Relaxed structures from a DFT study of P on Te's site next to a vacancy of Te in ZnTe (F-43m)

They can include metastable forms and reference structures, such as a clean host or a free molecule. Learned potentials proposed many of the starting structures, and made any amorphous part.

A periodic cell (PTe126Zn128, charge +1), relaxed in HSE06:
255
Lattice="-12.2927 12.2927 12.2927 12.2927 -12.2927 12.2927 12.2927 12.2927 -12.2927" pbc="T T T"
Zn 12.401 12.092 -12.065
Zn 9.222 12.279 -9.201
Te 10.787 10.729 -7.723
Zn 9.24 9.225 -6.172
Zn 15.35 9.182 -6.152
Zn 12.255 12.277 -6.152
Zn 6.144 12.293 -6.146
Zn 9.208 15.36 -6.146
Te 19.975 4.606 -4.608
Te 10.755 7.683 -4.616
Te 16.901 7.677 -4.612
Te 7.693 10.754 -4.624
Te 13.824 10.751 -4.623
Te 4.609 13.83 -4.609
Te 10.75 13.827 -4.613
Te 7.679 16.902 -4.608
Zn 18.44 3.068 -3.069
Zn 15.364 6.141 -3.075
Zn 9.223 6.151 -3.082
Zn 6.15 9.233 -3.085
Zn 12.29 9.218 -3.079
Zn 9.213 12.291 -3.076
Zn 6.141 15.367 -3.07
Zn 3.059 18.461 -3.039
Te 7.71 1.568 -1.565
Te 4.64 4.638 -1.566
Te 10.761 4.613 -1.542
Te 16.903 4.608 -1.538
Te 7.686 7.689 -1.542
Te 13.83 7.684 -1.541
Te 4.612 10.762 -1.544
Te 10.756 10.757 -1.541
Te 1.537 13.829 -1.533
Te 7.681 13.83 -1.539
Te 4.603 16.902 -1.535
Te 1.547 20.007 -1.496
Zn 2.683 3.427 -0.385
Zn 18.445 -0.007 0.009
Zn 21.519 3.05 0.003
Zn 9.283 3.058 0.009
Zn 15.372 3.072 0
Zn 12.304 6.15 0
Zn 18.442 6.139 0
Zn 6.129 6.211 0.008
Zn 3.056 9.247 -0.017
Zn 9.222 9.232 -0.001
Zn 15.365 9.214 0.003
Zn 6.144 12.299 0
Zn 12.287 12.293 0.003
Zn 3.066 15.372 0.009
Zn 9.211 15.368 0
Zn 6.123 18.445 0.002
Zn 2.872 21.619 0.227
Te 10.793 1.535 1.536
Te 16.903 1.536 1.536
Te 23.054 1.49 1.522
Te 7.717 4.646 1.498
Te 13.835 4.614 1.536
Te 19.981 4.598 1.533
Te 4.607 7.722 1.537
Te 10.772 7.7 1.529
Te 1.529 10.763 1.537
Te 7.686 10.763 1.536
Te 4.609 13.83 1.536
Te 1.53 16.908 1.536
Te 7.671 16.908 1.533
Te -1.525 19.988 1.541
Te 4.564 19.98 1.521
P 1.481 22.992 1.516
Te 7.702 -1.575 1.574
Te 1.498 4.629 1.575
Zn 0.122 21.633 2.883
Zn 9.273 0.005 3.05
Zn 15.37 0.002 3.072
Zn -0.062 3.016 3.076
Zn 12.318 3.088 3.089
Zn 18.439 3.07 3.074
Zn 3.078 6.201 3.05
Zn 9.262 6.191 3.086
Zn 15.371 6.151 3.079
Zn -0.007 9.228 3.072
Zn 6.16 9.247 3.089
Zn 12.304 9.232 3.082
Zn 3.075 12.298 3.073
Zn 9.223 12.298 3.079
Zn 0.001 15.37 3.067
Zn 6.143 15.366 3.075
Zn 3.06 18.442 3.091
Zn -3.06 18.453 3.065
Zn 2.558 -0.517 3.219
Zn 6.525 3.453 3.451
Te 4.581 -1.536 4.581
Te 10.757 -1.541 4.61
Te 16.903 -1.536 4.606
Te 1.538 1.507 4.581
Te 7.709 1.495 4.639
Te 13.836 1.539 4.617
Te 19.972 1.533 4.609
Te -1.54 4.603 4.607
Te 4.567 4.637 4.64
Te 10.759 4.613 4.615
Te 16.902 4.608 4.61
Te -4.613 7.68 4.611
Te 1.532 7.685 4.61
Te 7.685 7.687 4.615
Te 13.83 7.685 4.614
Te -1.544 10.755 4.614
Te 4.611 10.764 4.617
Te 10.757 10.757 4.614
Te 1.537 13.831 4.606
Te 7.681 13.829 4.61
Te -1.536 16.906 4.605
Te 4.606 16.899 4.61
Te -4.607 19.977 4.605
Te 1.51 20.006 4.57
Zn 9.209 -3.078 6.142
Zn 15.361 -3.064 6.134
Zn 12.299 0.001 6.145
Zn -0.005 6.136 6.143
Zn 18.436 6.142 6.147
Zn -3.078 9.213 6.148
Zn 3.073 9.227 6.146
Zn 0.009 12.289 6.135
Zn -3.069 15.368 6.131
Zn 3.073 15.365 6.147
Zn 9.215 15.363 6.147
Zn 6.141 18.428 6.148
Zn 0.005 18.46 6.121
Zn 6.088 -0.01 6.17
Zn 3.062 3.015 6.169
Zn 9.254 3.079 6.184
Zn 15.368 3.083 6.158
Zn 6.151 6.182 6.184
Zn 12.299 6.156 6.162
Zn 9.228 9.227 6.163
Zn 6.156 12.295 6.159
Te 13.82 -7.696 7.695
Te 10.749 -4.61 7.68
Te 16.908 -4.598 7.668
Te 7.667 -1.536 7.669
Te 13.828 -1.537 7.682
Te 4.603 1.53 7.709
Te 10.768 1.529 7.696
Te 1.536 4.594 7.669
Te 7.682 4.609 7.684
Te 13.832 4.62 7.697
Te -1.537 7.676 7.68
Te 4.601 7.695 7.696
Te 10.76 7.688 7.693
Te 16.89 7.673 7.681
Te -4.623 10.748 7.695
Te 1.535 10.756 7.683
Te 7.693 10.759 7.698
Te 13.827 10.754 7.7
Te -1.525 13.836 7.669
Te 4.61 13.83 7.684
Te 10.746 13.817 7.681
Te -4.608 16.905 7.677
Te 1.534 16.913 7.67
Zn 9.215 -6.149 9.218
Zn 15.352 -6.11 9.179
Zn 6.138 -3.079 9.219
Zn 12.282 -3.067 9.212
Zn 3.049 -0.024 9.232
Zn 9.207 -0.001 9.216
Zn 15.362 0.008 9.217
Zn -0.007 3.065 9.218
Zn 6.152 3.08 9.236
Zn 12.299 3.082 9.231
Zn -3.076 6.141 9.218
Zn 3.071 6.134 9.217
Zn 9.225 6.152 9.228
Zn -6.176 9.196 9.219
Zn 0.005 9.209 9.212
Zn 6.154 9.227 9.231
Zn -3.038 12.28 9.179
Zn 3.08 12.29 9.218
Zn -6.161 15.351 9.155
Zn 0.013 15.371 9.208
Zn 12.287 9.215 9.257
Zn 9.241 12.279 9.255
Te 1.541 13.833 10.749
Te 10.755 -7.69 10.759
Te 7.68 -4.612 10.753
Te 13.823 -4.608 10.754
Te 4.608 -1.542 10.757
Te 10.748 -1.536 10.751
Te 1.531 1.534 10.757
Te 7.682 1.535 10.759
Te -1.539 4.607 10.753
Te 4.607 4.609 10.759
Te 10.754 4.609 10.757
Te -4.617 7.681 10.758
Te 1.537 7.675 10.751
Te 7.682 7.682 10.757
Te -7.768 10.704 10.78
Te -1.536 10.75 10.754
Te 4.609 10.757 10.76
Te 10.788 10.767 10.798
Te 7.682 13.823 10.759
Zn -5.793 11.902 11.907
Zn 12.253 -6.116 12.288
Zn 9.205 -3.066 12.286
Zn 6.141 -0.001 12.293
Zn 12.284 0.006 12.288
Zn 3.072 3.067 12.293
Zn 9.22 3.077 12.295
Zn 0.007 6.132 12.286
Zn 6.15 6.147 12.295
Zn 12.284 6.162 12.289
Zn -3.044 9.179 12.288
Zn 3.078 9.211 12.288
Zn 9.235 9.211 12.29
Zn 0.026 12.277 12.275
Te 4.613 -4.614 13.828
Te 10.739 -4.598 13.835
Te 1.54 -1.533 13.828
Te 7.677 -1.535 13.83
Te -1.542 1.539 13.828
Te 4.61 1.538 13.83
Te 10.753 1.537 13.829
Te 1.537 4.604 13.83
Te 7.687 4.614 13.831
Te -1.525 7.665 13.835
Te 4.609 7.68 13.829
Te 1.542 10.749 13.83
Te 7.688 10.75 13.829
Zn 9.209 -6.154 15.365
Zn 6.145 -3.077 15.364
Zn 3.075 0.002 15.365
Zn 9.22 0 15.361
Zn -0.005 3.072 15.364
Zn 6.149 3.077 15.36
Zn -3.081 6.136 15.365
Zn 3.072 6.147 15.361
Zn -6.204 9.157 15.368
Zn 0.007 9.212 15.364
Zn 6.15 9.221 15.36
Te 4.606 -1.541 16.901
Te 1.531 1.533 16.901
Te 7.683 1.536 16.899
Te -1.54 4.606 16.904
Te 4.609 4.611 16.899
Te -4.617 7.679 16.9
Te 1.534 7.676 16.907
Zn 3.068 -3.067 18.446
Zn 0.005 -0.005 18.446
Zn 6.157 -0.014 18.421
Zn 3.059 3.084 18.421
Zn -0.008 6.142 18.441
Zn 6.148 6.151 18.424
Te 4.603 1.531 19.948
Zn 3.089 0.016 21.493
Zn -0.023 3.044 21.512
Te 1.485 1.452 23.073

A periodic cell (PTe126Zn128, charge +1), relaxed in DD-r2SCAN (12.7% exact exchange):
255
Lattice="-12.2229 12.2229 12.2229 12.2229 -12.2229 12.2229 12.2229 12.2229 -12.2229" pbc="T T T"
Zn 12.33 12.021 -11.996
Zn 9.169 12.209 -9.149
Te 10.726 10.669 -7.679
Zn 15.263 9.132 -6.119
Zn 9.188 9.173 -6.137
Zn 6.109 12.223 -6.11
Zn 12.188 12.208 -6.119
Zn 9.155 15.273 -6.11
Zn 6.108 18.33 -6.11
Te 19.861 4.579 -4.581
Te 10.694 7.639 -4.589
Te 16.804 7.634 -4.587
Te 7.649 10.692 -4.597
Te 13.746 10.691 -4.596
Te 10.69 13.749 -4.587
Te 4.583 13.751 -4.582
Te 7.635 16.806 -4.581
Zn 18.335 3.05 -3.052
Zn 9.171 6.116 -3.064
Zn 15.276 6.106 -3.058
Zn 6.115 9.18 -3.067
Zn 12.221 9.165 -3.061
Zn 9.161 12.221 -3.058
Zn 6.105 15.28 -3.052
Zn 3.041 18.356 -3.021
Te 7.663 1.559 -1.553
Te 4.615 4.608 -1.553
Te 10.7 4.587 -1.534
Te 16.806 4.582 -1.53
Te 7.642 7.645 -1.534
Te 13.751 7.64 -1.532
Te 4.586 10.7 -1.534
Te 10.695 10.696 -1.532
Te 1.528 13.75 -1.524
Te 7.637 13.751 -1.529
Te 4.577 16.805 -1.525
Te 1.538 19.894 -1.486
Zn 2.668 3.406 -0.381
Zn 18.339 -0.007 0.009
Zn 9.231 3.04 0.008
Zn 21.396 3.031 0.004
Zn 15.285 3.054 0
Zn 12.234 6.114 0
Zn 18.336 6.103 0.001
Zn 6.095 6.175 0.008
Zn 3.04 9.193 -0.016
Zn 9.17 9.179 0
Zn 15.278 9.161 0.004
Zn 6.109 12.229 0
Zn 12.217 12.222 0.004
Zn 3.049 15.284 0.009
Zn 9.158 15.281 0.001
Zn 6.087 18.341 0.004
Zn 2.853 21.497 0.227
Te 10.732 1.526 1.528
Te 16.806 1.527 1.528
Te 22.923 1.481 1.514
Te 7.671 4.616 1.489
Te 13.757 4.587 1.528
Te 19.867 4.571 1.525
Te 16.809 7.634 1.527
Te 4.581 7.676 1.528
Te 10.709 7.654 1.521
Te 1.521 10.7 1.529
Te 7.642 10.701 1.528
Te 4.582 13.751 1.528
Te 10.689 13.753 1.527
Te 1.521 16.811 1.528
Te 7.627 16.812 1.525
Te -1.514 19.876 1.534
Te 4.536 19.868 1.514
P 1.473 22.864 1.506
Te 7.656 -1.564 1.568
Te 1.492 4.6 1.567
Zn 0.124 21.515 2.868
Zn 9.221 0.004 3.035
Zn 3.059 6.166 3.035
Zn -3.041 18.349 3.048
Zn 15.283 0.002 3.056
Zn -0.063 2.999 3.059
Zn 12.248 3.069 3.071
Zn 18.334 3.052 3.058
Zn 15.283 6.115 3.061
Zn 9.208 6.152 3.068
Zn -0.008 9.175 3.055
Zn 6.125 9.193 3.071
Zn 12.233 9.178 3.064
Zn 3.057 12.227 3.056
Zn 9.171 12.228 3.061
Zn 0 15.282 3.051
Zn 6.108 15.278 3.058
Zn 3.042 18.337 3.074
Zn 2.541 -0.515 3.199
Zn 6.487 3.432 3.432
Te 1.502 19.893 4.543
Te 4.555 -1.524 4.552
Te 10.697 -1.533 4.586
Te 16.807 -1.528 4.581
Te 1.532 1.499 4.552
Te 7.663 1.484 4.611
Te 13.757 1.529 4.592
Te 19.858 1.524 4.584
Te -1.532 4.576 4.582
Te 4.54 4.607 4.611
Te 10.697 4.585 4.589
Te 16.805 4.582 4.585
Te -4.588 7.636 4.586
Te 1.522 7.641 4.586
Te 7.64 7.642 4.589
Te 13.75 7.64 4.588
Te -1.536 10.693 4.589
Te 4.585 10.702 4.591
Te 10.695 10.695 4.588
Te 7.637 13.75 4.585
Te 1.528 13.751 4.581
Te -1.527 16.81 4.579
Te 4.579 16.803 4.584
Te -4.581 19.863 4.58
Zn 9.157 -3.061 6.109
Zn 15.274 -3.048 6.101
Zn 6.053 -0.012 6.136
Zn 12.229 0.001 6.112
Zn 3.044 2.998 6.136
Zn 9.2 3.06 6.148
Zn 15.28 3.065 6.125
Zn -0.006 6.102 6.109
Zn 6.116 6.144 6.148
Zn 12.228 6.12 6.127
Zn -3.062 9.16 6.115
Zn 3.056 9.174 6.112
Zn 9.175 9.173 6.127
Zn 0.008 12.219 6.101
Zn 6.121 12.225 6.125
Zn -3.051 15.28 6.097
Zn 3.055 15.277 6.112
Zn 9.163 15.275 6.113
Zn 6.105 18.323 6.113
Zn 0.006 18.355 6.086
Te 10.688 -4.585 7.638
Te 16.812 -4.573 7.627
Te 7.623 -1.529 7.627
Te 13.75 -1.53 7.64
Te 1.527 4.568 7.626
Te 7.638 4.582 7.641
Te -1.529 7.633 7.638
Te 10.699 7.643 7.649
Te 16.794 7.631 7.639
Te 1.526 10.694 7.64
Te 10.686 13.738 7.639
Te -1.518 13.756 7.627
Te 4.584 13.75 7.641
Te -4.582 16.809 7.633
Te 1.525 16.817 7.626
Te 13.742 -7.654 7.653
Te 4.577 1.521 7.667
Te 10.705 1.52 7.652
Te 13.753 4.594 7.654
Te 4.576 7.65 7.652
Te -4.599 10.687 7.653
Te 7.649 10.697 7.654
Te 13.747 10.692 7.655
Zn 15.266 -6.078 9.129
Zn -3.023 12.21 9.129
Zn -6.126 15.264 9.103
Zn 9.163 -6.116 9.167
Zn 6.102 -3.063 9.167
Zn 12.212 -3.052 9.161
Zn 3.032 -0.023 9.18
Zn 9.154 -0.002 9.165
Zn 15.275 0.007 9.166
Zn -0.007 3.047 9.167
Zn 6.117 3.061 9.185
Zn 12.229 3.064 9.179
Zn -3.06 6.107 9.167
Zn 3.053 6.099 9.165
Zn 9.172 6.117 9.176
Zn -6.143 9.146 9.171
Zn 0.004 9.157 9.161
Zn 6.119 9.173 9.179
Zn 12.217 9.162 9.204
Zn 3.063 12.219 9.165
Zn 9.188 12.208 9.202
Zn 0.013 15.282 9.155
Te 10.694 -7.648 10.699
Te 7.636 -4.587 10.693
Te 13.745 -4.584 10.695
Te 4.581 -1.533 10.697
Te 10.687 -1.528 10.691
Te 1.522 1.526 10.697
Te 7.638 1.525 10.699
Te -1.531 4.581 10.693
Te 4.581 4.583 10.699
Te 10.693 4.583 10.697
Te -4.592 7.638 10.699
Te 1.527 7.631 10.691
Te 7.639 7.638 10.697
Te -7.726 10.647 10.724
Te -1.528 10.689 10.695
Te 4.583 10.695 10.699
Te 10.726 10.705 10.736
Te 7.638 13.744 10.698
Te 1.532 13.753 10.688
Zn -5.761 11.836 11.842
Zn 12.185 -6.084 12.219
Zn 9.153 -3.05 12.217
Zn 6.106 -0.001 12.224
Zn 12.214 0.005 12.219
Zn 3.054 3.05 12.224
Zn 9.167 3.059 12.226
Zn 0.006 6.098 12.217
Zn 6.115 6.112 12.226
Zn 12.214 6.127 12.221
Zn -3.029 9.129 12.219
Zn 3.061 9.159 12.219
Zn 9.182 9.159 12.221
Zn 0.026 12.207 12.207
Te 1.53 -1.525 13.75
Te 10.678 -4.573 13.757
Te 7.633 -1.527 13.752
Te 4.584 1.529 13.752
Te 10.692 1.528 13.751
Te 1.528 4.578 13.752
Te 7.644 4.588 13.753
Te -1.518 7.623 13.757
Te 4.583 7.636 13.751
Te 1.533 10.688 13.752
Te 7.644 10.689 13.751
Zn 9.156 -6.119 15.279
Zn 6.109 -3.06 15.277
Zn 3.057 0.002 15.278
Zn 9.167 -0.001 15.274
Zn -0.005 3.054 15.277
Zn 6.115 3.059 15.273
Zn -3.064 6.101 15.279
Zn 3.054 6.111 15.274
Zn -6.168 9.105 15.282
Zn 0.007 9.16 15.278
Zn 6.115 9.168 15.274
Te 4.58 -1.534 16.805
Te 1.522 1.524 16.805
Te 7.639 1.527 16.803
Te -1.532 4.58 16.809
Te 4.582 4.584 16.803
Te -4.591 7.635 16.805
Te 1.526 7.631 16.812
Zn 3.05 -3.051 18.341
Zn 0.004 -0.006 18.341
Zn 6.121 -0.014 18.317
Zn 3.041 3.065 18.317
Zn -0.007 6.105 18.338
Zn 6.113 6.116 18.319
Te 4.577 1.521 19.835
Zn 3.07 0.014 21.37
Zn -0.021 3.025 21.394
Te 1.479 1.441 22.946

A periodic cell (PTe126Zn128, charge +1), relaxed in r2SCAN:
255
Lattice="-12.2286 12.2286 12.2286 12.2286 -12.2286 12.2286 12.2286 12.2286 -12.2286" pbc="T T T"
Zn 12.336 12.025 -12.001
Zn 9.174 12.215 -9.153
Te 10.731 10.673 -7.684
Zn 15.27 9.138 -6.123
Zn 9.192 9.178 -6.14
Zn 6.112 12.229 -6.113
Zn 12.195 12.214 -6.123
Zn 9.16 15.28 -6.113
Zn 6.111 18.339 -6.112
Te 19.87 4.582 -4.583
Te 10.7 7.643 -4.592
Te 16.811 7.639 -4.59
Te 7.653 10.697 -4.599
Te 13.752 10.695 -4.599
Te 4.585 13.758 -4.584
Te 10.696 13.754 -4.59
Te 7.639 16.813 -4.583
Zn 18.344 3.052 -3.053
Zn 9.176 6.119 -3.066
Zn 15.284 6.109 -3.06
Zn 6.118 9.185 -3.069
Zn 12.227 9.17 -3.063
Zn 9.166 12.227 -3.06
Zn 6.108 15.287 -3.053
Zn 3.043 18.365 -3.022
Te 7.667 1.561 -1.554
Te 4.618 4.61 -1.554
Te 10.706 4.589 -1.535
Te 16.814 4.584 -1.53
Te 7.646 7.649 -1.535
Te 13.758 7.643 -1.533
Te 4.588 10.705 -1.535
Te 10.7 10.701 -1.533
Te 1.528 13.757 -1.525
Te 7.641 13.757 -1.53
Te 4.579 16.813 -1.526
Te 1.539 19.904 -1.487
Zn 2.671 3.406 -0.38
Zn 18.348 -0.007 0.009
Zn 9.236 3.041 0.008
Zn 21.406 3.033 0.004
Zn 15.292 3.055 0
Zn 12.24 6.117 0
Zn 18.345 6.106 0.001
Zn 6.098 6.179 0.008
Zn 3.041 9.198 -0.017
Zn 9.174 9.183 0
Zn 15.285 9.166 0.004
Zn 6.112 12.235 0
Zn 12.222 12.228 0.004
Zn 3.05 15.291 0.009
Zn 9.163 15.288 0.001
Zn 6.09 18.35 0.004
Zn 2.853 21.508 0.228
Te 10.738 1.526 1.529
Te 16.815 1.528 1.529
Te 22.934 1.48 1.514
Te 7.675 4.618 1.489
Te 13.764 4.589 1.528
Te 19.877 4.573 1.526
Te 16.817 7.638 1.528
Te 4.583 7.681 1.529
Te 10.714 7.657 1.523
Te 1.521 10.706 1.53
Te 7.646 10.707 1.528
Te 4.584 13.758 1.529
Te 10.694 13.76 1.528
Te 1.522 16.819 1.529
Te 7.63 16.82 1.526
Te -1.514 19.887 1.536
Te 4.537 19.877 1.514
P 1.472 22.872 1.505
Te 7.659 -1.565 1.569
Te 1.492 4.602 1.569
Zn 0.126 21.527 2.87
Zn 9.226 0.004 3.036
Zn 3.061 6.169 3.036
Zn -3.042 18.358 3.049
Zn 15.29 0.002 3.057
Zn -0.063 3 3.061
Zn 12.254 3.071 3.073
Zn 18.342 3.054 3.06
Zn 15.291 6.118 3.063
Zn 9.21 6.154 3.07
Zn -0.008 9.179 3.056
Zn 6.128 9.197 3.073
Zn 12.239 9.182 3.066
Zn 3.058 12.233 3.057
Zn 9.175 12.234 3.063
Zn 0 15.289 3.052
Zn 6.111 15.285 3.06
Zn 3.043 18.346 3.075
Zn 2.54 -0.517 3.197
Zn 6.489 3.432 3.432
Te 1.502 19.903 4.545
Te 4.556 -1.524 4.552
Te 10.702 -1.535 4.588
Te 16.815 -1.528 4.583
Te 1.533 1.499 4.552
Te 7.666 1.484 4.614
Te 13.764 1.53 4.594
Te 19.868 1.525 4.586
Te -1.533 4.578 4.584
Te 4.541 4.61 4.614
Te 10.703 4.587 4.591
Te 16.814 4.584 4.587
Te -4.59 7.639 4.588
Te 1.522 7.645 4.588
Te 7.644 7.646 4.591
Te 13.757 7.644 4.59
Te -1.537 10.698 4.591
Te 4.587 10.707 4.594
Te 10.7 10.7 4.59
Te 1.528 13.758 4.583
Te 7.641 13.757 4.587
Te -1.528 16.818 4.582
Te 4.581 16.811 4.586
Te -4.583 19.873 4.582
Zn 12.222 -6.12 6.118
Zn 9.161 -3.063 6.112
Zn 15.281 -3.05 6.104
Zn 6.056 -0.012 6.138
Zn 12.235 0.001 6.115
Zn 3.045 2.999 6.138
Zn 9.202 3.062 6.149
Zn 15.287 3.067 6.128
Zn -0.006 6.105 6.112
Zn 6.119 6.145 6.149
Zn 12.234 6.122 6.13
Zn -3.064 9.165 6.118
Zn 3.058 9.178 6.115
Zn 9.179 9.177 6.13
Zn 0.007 12.224 6.104
Zn 6.124 12.23 6.128
Zn -3.053 15.287 6.1
Zn 3.057 15.284 6.115
Zn 9.167 15.283 6.117
Zn 6.108 18.332 6.116
Zn 0.006 18.364 6.089
Te 10.693 -4.587 7.642
Te 16.819 -4.576 7.631
Te 7.626 -1.53 7.63
Te 13.756 -1.53 7.644
Te 1.527 4.57 7.63
Te 7.642 4.585 7.645
Te -1.53 7.636 7.642
Te 16.802 7.635 7.644
Te 1.527 10.699 7.644
Te 10.692 13.746 7.644
Te -1.519 13.762 7.631
Te 4.586 13.757 7.644
Te -4.583 16.817 7.637
Te 1.526 16.825 7.629
Te 13.749 -7.658 7.657
Te 4.579 1.522 7.671
Te 10.71 1.521 7.655
Te 13.759 4.596 7.658
Te 10.704 7.647 7.653
Te 4.578 7.653 7.655
Te -4.601 10.692 7.657
Te 7.653 10.702 7.658
Te 13.754 10.697 7.659
Zn 15.273 -6.083 9.135
Zn -3.026 12.216 9.135
Zn -6.129 15.271 9.107
Zn 9.167 -6.118 9.171
Zn 6.105 -3.064 9.171
Zn 12.218 -3.053 9.165
Zn 3.034 -0.023 9.184
Zn 9.158 -0.002 9.169
Zn 15.282 0.007 9.17
Zn -0.007 3.048 9.171
Zn 6.12 3.063 9.189
Zn 12.234 3.065 9.183
Zn -3.062 6.11 9.171
Zn 3.055 6.102 9.169
Zn 9.176 6.119 9.18
Zn -6.145 9.153 9.177
Zn 0.004 9.161 9.165
Zn 6.122 9.177 9.183
Zn 12.223 9.166 9.208
Zn 3.064 12.225 9.17
Zn 9.193 12.214 9.206
Zn 0.013 15.289 9.16
Te 10.698 -7.652 10.704
Te 7.639 -4.589 10.697
Te 13.751 -4.585 10.7
Te 4.583 -1.534 10.702
Te 10.692 -1.529 10.696
Te 1.523 1.526 10.702
Te 7.642 1.526 10.704
Te -1.532 4.583 10.697
Te 4.583 4.585 10.704
Te 10.699 4.586 10.702
Te -4.595 7.642 10.704
Te 1.528 7.635 10.696
Te 7.643 7.642 10.702
Te -7.732 10.651 10.73
Te -1.528 10.694 10.7
Te 4.585 10.7 10.704
Te 10.732 10.71 10.742
Te 1.533 13.76 10.693
Te 7.642 13.75 10.703
Zn -5.765 11.842 11.849
Zn 12.192 -6.088 12.225
Zn 9.158 -3.051 12.223
Zn 6.109 -0.001 12.23
Zn 12.22 0.005 12.225
Zn 3.055 3.052 12.23
Zn 9.172 3.061 12.231
Zn 0.006 6.101 12.223
Zn 6.118 6.115 12.231
Zn 12.22 6.13 12.227
Zn -3.031 9.135 12.225
Zn 3.062 9.163 12.225
Zn 9.187 9.163 12.227
Zn 0.026 12.212 12.212
Te 10.683 -4.576 13.763
Te 1.531 -1.526 13.756
Te 7.637 -1.528 13.758
Te 4.586 1.529 13.758
Te 10.697 1.528 13.758
Te 1.529 4.58 13.758
Te 7.648 4.591 13.76
Te -1.519 7.626 13.763
Te 4.585 7.64 13.758
Te 1.534 10.693 13.758
Te 7.647 10.694 13.757
Zn 9.161 -6.122 15.286
Zn 6.112 -3.062 15.284
Zn 3.059 0.002 15.285
Zn 9.171 -0.001 15.281
Zn -0.005 3.056 15.284
Zn 6.118 3.061 15.28
Zn -3.065 6.104 15.286
Zn 3.056 6.114 15.281
Zn -6.172 9.109 15.289
Zn 0.007 9.164 15.285
Zn 6.117 9.172 15.281
Te 4.582 -1.534 16.813
Te 1.523 1.525 16.813
Te 7.643 1.528 16.811
Te -1.532 4.582 16.817
Te 4.585 4.586 16.811
Te -4.593 7.639 16.813
Te 1.527 7.635 16.82
Zn 6.124 -0.014 18.326
Zn 3.043 3.067 18.326
Zn 6.115 6.119 18.329
Zn 3.052 -3.053 18.35
Zn 0.004 -0.005 18.35
Te 4.578 1.522 19.844
Zn 3.071 0.014 21.38
Zn -0.019 3.026 21.406
Te 1.479 1.439 22.959
